At the DD-PBE0 on HSE06 geometries level, an Au substitutional on Ga (Au_Ga) in hexagonal gallium mononitride (charge +1, spin 3/2, about C3v symmetry, nucleus: Ga with 4 N at 1.93 to 1.95 Å, 3.24 Å from the atom with the most spin, mean of 6 alike) shows a nuclear quadrupole coupling constant (NQCC) of gallium-69 of 10.1 MHz and a ∫(ρ↑ − ρ↓) dV over the atom's Voronoi cell of 0.003 electrons.